Calculations on the (10-10) Sc₂CO surface (space group R-3m) (film 5.6 angstroms in thickness) with SevenNet-l3i5 (machine-learned potential) yield an E_surf of 2.38 J m⁻². With DFT (PBEsol), we obtain for Sn substituting for Ga in GaNO4 (space group I-4) (1 in 4) an a of 4.644 Å, a unit-cell edge length c of 6.480 Å, an average distance from the dopant site to its 4 nearest neighbors of 2.171 Å and a volume change per atom of 5.199 %. Calculations on the (010) CuGaSeTe surface (space group Cc) (film 8.3 angstroms in thickness) with RPBE yield an ionization energy of 4.79 eV. With DFT (PBEsol), we obtain for the (10-10) surface of Cs3RbBr2I2 (space group R-3m) (7.4 Å film) an ionization energy of 4.71 eV.